DFT results

In-Ga-O in the amorphous phase (In:Ga at. ratio 1:1), O atom (bonded to 2 In and 1 Ga at 1.82 to 2.22 Å), defect-free, quenched sample 2; HSE06 on r²SCAN geometries (remark: such values missed their lab check; a learned potential made the glass); C_Q(¹⁷O) 5.12 MHz